{"compound": "chromium(II) chloride", "space_group": "Pnnm", "method": "r2SCAN+rVV10", "density [g/cm³]": 3.07, "energy above competing phases [meV/atom]": -32, "cohesive energy [eV/atom]": 3.57, "measured": "density 2.93 g/cm³, cohesive energy 3.58 eV per atom (heats of formation)"}
{"compound": "SrMnGe2", "space_group": "I-4m2", "method": "r2SCAN meta-GGA", "volume [Å³ per atom]": 22.1}
{"compound": "chromia", "space_group": "C2/m", "method": "r2SCAN+U", "magnetic moment [μB per atom]": 0.00}
{"compound": "TiKF₅", "space_group": "Ima2", "method": "r2SCAN meta-GGA", "volume [Å³ per atom]": 14.6}
{"compound": "Au₂Ni₃Zr", "space_group": "P6₃mc", "system": "without spin polarization", "method": "r2SCAN meta-GGA", "density [g/cm³]": 12.78, "cohesive energy [eV/atom]": 4.76, "states at Fermi level [per eV per atom]": 0.33}
{"compound": "SnFe₂CoO₆", "space_group": "R3", "method": "r2SCAN+U", "theoretical band gap [eV]": 2.21}
{"compound": "RbGeBr3", "space_group": "Ama2", "method": "r2SCAN+rVV10", "magnetic moment [μB per atom]": 0.00}
{"compound": "PdRb₂S₆", "space_group": "P4₂/m", "method": "DD-r2SCANH with spin-orbit coupling", "theoretical band gap [eV]": 2.49}
{"compound": "Mn₃BaP₃", "space_group": "Pmm2", "method": "r2SCAN meta-GGA", "magnetic moment [μB per atom]": 0.57}
{"compound": "V₂CrLiO₄", "space_group": "C2/c", "method": "r2SCAN+U", "formation energy [eV per atom]": -2.26}
{"compound": "V3MoIr2B4", "space_group": "Pmm2", "method": "r2SCAN meta-GGA", "shear modulus [GPa]": 169, "Young's modulus [GPa]": 428}
{"compound": "MnSrO₂", "space_group": "R3̄m", "method": "Slack's formula on r2SCAN+U's elastic constants", "lattice thermal conductivity at 300 K by Slack's formula [W/(m K)]": 5.3}
{"compound": "AgPd2F6", "space_group": "P42/mnm", "method": "r2SCAN meta-GGA", "magnetic moment [μB per atom]": 0.11}
{"compound": "LiBaSeF", "space_group": "P4/nmm", "method": "HSE06 hybrid DFT", "volume [Å³ per atom]": 21.6}
{"compound": "lutetium oxychloride", "space_group": "R3̄m", "method": "r2SCAN+rVV10", "volume [Å³ per atom]": 18.1}
{"compound": "Mn₂SbO₆", "space_group": "P4₂/mnm", "method": "HSE06 hybrid DFT", "band gap by HSE06 [eV]": 0.75}